Simulation summary

Within r²SCAN+D3(BJ), ScAs<sub>3</sub>Se<sub>4</sub>Te<sub>2</sub> (Cm, No. 8) is found to have an average distance d<sub>avg</sub> from As to the 3 nearest atoms of 2.603 Å. Within r²SCAN+D3(BJ), ScBi<sub>2</sub>AsSe<sub>4</sub>Te<sub>2</sub> (Cm, No. 8) is found to have an average distance d<sub>avg</sub> from As to the 3 nearest atoms of 2.678 Å and an average distance d<sub>avg</sub> from Bi to the 3 nearest atoms of 2.881 Å. Hg3SbAs2P3 (Cm) was studied in rVV10, where its average distance d<sub>avg</sub> from As to the 3 nearest atoms equals 2.413 Å and its average distance d<sub>avg</sub> from Sb to the 3 nearest atoms equals 2.619 Å. Within DFT-r2SCAN, InB<sub>3</sub>As<sub>2</sub>Sb<sub>2</sub> (C2, No. 5) is found to have an average distance d<sub>avg</sub> from As to the 3 nearest atoms of 2.149 Å. Cs4Zn4AsP3 (Imm2) was studied in DFT-HSE06, where its average distance d<sub>avg</sub> from As to the 3 nearest atoms equals 2.448 Å.